DFT results

| Formula | Space group | Case | Method | Result | measured |
|---|---|---|---|---|---|
| CoFCl | P2_1/m | two-dimensional (2D) nanosheet, 1 monolayer | HSE06 hybrid DFT | electron affinity χ 3.66 eV | - |
| SrHfO3 | Cmcm | - | r2SCAN meta-GGA | formation enthalpy -3.50 eV per atom | SrHfO3 (Pnma): formation enthalpy -426.26 kcal/mol (298 K) |
| Zr4N5 | C2/m | neutral N-site vacancy (VN) (6-fold site), 27-site supercell, μ_N at the N-rich limit | r2SCAN meta-GGA | formation energy E_f 4.14 eV | - |
| W2CoPt | I4/mmm | - | HSE06 hybrid DFT | calculated energy band gap 0.00 eV | - |